Simulation summary

Task: estimate the DFT (PBE) result for O6Sr2TiZr (P4/mcc, No. 124) ((001) plane strained biaxially by +3%, remaining dimensions unchanged).
Answer: computed energy band gap 2.44 eV

Task: estimate the DFT-LDA result for PbSeTeZn (R3m, No. 160).
Answer: formation energy from the elements -0.30 eV/atom

Task: estimate the DFT (PBEsol) result for willemite-II Si3N4 (I-43d) (+3% biaxial strain in the (111) plane).
Answer: computed direct gap Eg,dir 3.513 eV
Experimentally, unstrained Si3N4 (γ, spinel, Fd-3m) has a band gap of 5.05 eV.

Task: estimate the r2SCAN+rVV10 result for Co8Nb2TaTi (R3m, No. 160) (remark: doubtful: it includes the strain energy of another functional's geometry).
Answer: formation energy from the elements -0.05 eV/atom